Calculated properties

| Formula | Symmetry | System | Functional | Remark | Result |
|---|---|---|---|---|---|
| trigonal Pt₂BiTe₃ | No. 164 | substitutional antimony on the bismuth site (SbBi), 1 in 6 | PBEsol | - | mean density of states in a window of roughly ±0.4 eV centred on EF 0.409 states/eV per atom |
| Mg4Sn3 | Immm | - | PBEsol | without LO-TO splitting | top zone-centre optical mode 228 cm-1 |